Computed values

| crystal | space group | system | theory | remark | result |
|---|---|---|---|---|---|
| ordered In₀.₅Ga₀.₅Se | R3m | nanosheet, N = 2 layers | HSE06@PBE | - | calculated electronic band gap 1.65 eV |
| ordered Cd₀.₅Hg₀.₅Se₀.₂₅Te₀.₇₅ | R3m | - | r²SCAN | - | calculated electronic band gap 0.00 eV |
| Ga2SeS | P3m1 | sheet, 2 layers | PBE+D3 | doubtful | ionization potential 5.76 eV |
| SrH₂ | Fm3̄m | (111) slab, film thickness 10.2 Å | LDA | - | ionization potential 4.29 eV |
| B20 NiSi | - | (001) slab, film thickness 8.9 Å | PW91 | doubtful: the average over energy may be far from the value at the Fermi level itself, and can even change the other way | average DOS within approximately ±0.2 eV of the Fermi level 0.372 states/eV per atom |
| TiMoN₂ | P3̄m1 | (101̄0) slab, film thickness 4.9 Å | GGA-PBEsol | - | mean distance to the closest neighbouring atom 2.032 Å; height difference between the highest and lowest nuclei in the film 3.645 Å; shortest nearest-neighbor distance 1.951 Å |
| Fe7CoNi6 | P4/mmm | - | EAM (force field) | - | elastic modulus C44 100.4 GPa; Poisson's ratio (Voigt–Reuss–Hill average) 0.337 |
| HfSiO4 | F-43m | (110) surface, 5.9 Å film | LDA | doubtful: it includes the strain energy of another functional's geometry | surface energy γ 0.57 J m⁻² |
| PtZnO₂ | P4/nmm | nanosheet, N = 3 layers | LDA | - | electron affinity 5.34 eV |
| Cd₃SeTe₂ | P3m1 | (112̄0) slab, film thickness 4.5 Å | PW91 | doubtful: it includes the strain energy of another functional's geometry | surface energy γ 0.15 J m⁻² |
| alpha-cristobalite GeO₂ | P4₁2₁2 | (001) slab, film thickness 9.1 Å | r²SCAN | doubtful: it includes the strain energy of another functional's geometry | surface energy γ 1.65 J m⁻² |
| SnSiC2 | P-4m2 | neutral Sn vacancy, 32-atom cell, from the pure elements | r²SCAN | - | energy of formation 5.30 eV |